rev-vdW-DF2 run on HCN on the Al/Co-terminated (110) surface of CoAl at an initial I coverage of 2.2 atoms nm⁻², 0.91 nm² surface supercell finished: shortest adsorbate-to-substrate C–Co bond distance = 2.01 angstrom, shortest adsorbate-to-substrate C–Al bond distance = 2.19 angstrom, shortest adsorbate-to-substrate N–Al bond distance = 1.87 angstrom, shortest adsorbate-to-substrate N–Co bond distance = 1.99 angstrom, intra-adsorbate C–H bond length = 1.10 angstrom, intra-adsorbate C–N bond length = 1.31 angstrom